Computed values

| crystal | symmetry | method | remark | top zone-centre optical mode [cm^-1] |
|---|---|---|---|---|
| TiW2TaCo8 intermetallic | P3m1 | EAM (force field) | without LO-TO splitting | 412 |
| Bi6In2N | Fm-3m | DFT (r2SCAN) | without LO-TO splitting | 103 |
| V2PdLi intermetallic | P4/mmm | PET-OMat-S (machine-learned potential) | without LO-TO splitting | 477 |
| Hf5FeZn4 | P4/mmm | DFT (r2SCAN) | without LO-TO splitting | 203 |
| Cs2SeO3 (cesium selenite) | P321 | PET-OMAD-S (machine-learned potential) | without LO-TO splitting | 790 |
| SrMnInP (strontium manganese indium phosphide) | P4/nmm | DFT (PBEsol) | without LO-TO splitting | 383 |
| As2F2O6Zr | P-3m1 | SevenNet-0+D3(BJ) (machine-learned potential) | without LO-TO splitting | 971 |
| MnPd5Co6 intermetallic | Cmmm | PET-OMat-S (machine-learned potential) | without LO-TO splitting | 242 |
| Mo2IrO6 | P-3m1 | SevenNet-l3i5 (machine-learned potential) | not the ground state; doubtful: it relaxed to a cell whose proportions differ from the given one's by over 8%; without LO-TO splitting | 587 |
| Y2CrNiGe4 (yttrium chromium nickel germanide) | Amm2 | SevenNet-0 (machine-learned potential) | not the ground state; without LO-TO splitting | 291 |
| Co7Pd2 intermetallic | P-31m | EAM (force field) | without LO-TO splitting | 269 |
| Cd3Hg2Te5 | Imm2 | Stillinger-Weber (force field) | without LO-TO splitting | 200 |
| CuNSTi | R-3m | PET-OMat-S (machine-learned potential) | without LO-TO splitting | 589 |
| AlAs2Ga3Sb2 | R3m | DFT (PBEsol) | without LO-TO splitting | 324 |
| Nb2InSn3 intermetallic | Fdd2 | PET-MAD-S 1.6 (machine-learned potential) | without LO-TO splitting | 236 |
| FeNi9Zn2 intermetallic | P4/mmm | PET-OMat-S (machine-learned potential) | without LO-TO splitting | 282 |
| ScAg5As (scandium silver arsenide) | P4/mmm | MACE-MPA-0 (machine-learned potential) | without LO-TO splitting | 161 |
| CH3Cl | P21/c | HSE06+D3(BJ) | without LO-TO splitting | 3212 |
| Mn2Fe5Ni intermetallic | P4mm | MACE-MPA-0 (machine-learned potential) | without LO-TO splitting | 229 |
| Se6Sn2Te | P-31m | MACE-MPA-0+D3(BJ) (machine-learned potential) | without LO-TO splitting | 221 |
| SrMg2Cd2 intermetallic | I4/mmm | DFT (r2SCAN) | without LO-TO splitting | 219 |
| K2Na2PoS | P4/nmm | hybrid DFT (HSE06) | without LO-TO splitting | 236 |
| CoPd7 intermetallic | I4/mmm | PET-OMat-S (machine-learned potential) | without LO-TO splitting | 214 |
| CsNa2TaSe4 (cesium sodium tantalum selenide) | I-42m | DFT (r2SCAN) | without LO-TO splitting | 275 |
| V4W3 intermetallic | I4/mmm | PET-OMat-S (machine-learned potential) | without LO-TO splitting | 291 |
| Ta2NiAs | P21/m | MACE-MPA-0 (machine-learned potential) | without LO-TO splitting | 271 |
| HgBi2O4 (mercury bismuth oxide) | C2/m | MACE-MPA-0 (machine-learned potential) | without LO-TO splitting | 591 |
| CoPt2Cu3 intermetallic | Pmmm | PET-OMat-S (machine-learned potential) | without LO-TO splitting | 223 |
| La2SnCl2 (lanthanum tin chloride) | R-3m | optPBE-vdW | without LO-TO splitting | 183 |
| AuCu2In2NiZr2 | P-4m2 | PET-OMat-S (machine-learned potential) | without LO-TO splitting | 206 |
| Zr2TiMg3 intermetallic | P4/mmm | SevenNet-l3i5 (machine-learned potential) | doubtful: it relaxed to a cell whose proportions differ from the given one's by over 8%; without LO-TO splitting | 297 |
| Ge2SSe2Sn | Imm2 | DFT (PBEsol) | doubtful: it relaxed to a cell whose proportions differ from the given one's by over 8%; without LO-TO splitting | 207 |